r2SCAN+rVV10 gives bismuth substituting for lead at the 180-degree domain wall on (100) in tetragonal PbTiO₃ (a and b fixed to the SrTiO₃ lattice, q = +1, defect site (0, 0, 0) in the paraelectric reference cell, 65 Å² of wall per defect) a shortest bond of Bi (at its best place at the wall) of 2.25 Å, a Bader charge of Bi (at its best place at the wall) of 1.96 e, a shortest bond of Bi (in its preferred domain) of 2.27 Å and a Bader charge of Bi (in its preferred domain) of 1.96 e.